Computed values

Compound  Symmetry  Method  Result
Ba<sub>3</sub>NbNi<sub>2</sub>O<sub>9</sub>  Cm  r2SCAN+U  density 6.21 g/cm³; energy above competing phases 37 meV/atom
NbReSi  P-62m  PBE  density 11.30 g/cm³; energy above competing phases 9 meV/atom; cohesive energy 6.97 eV/atom; states at Fermi level 0.77 per eV per atom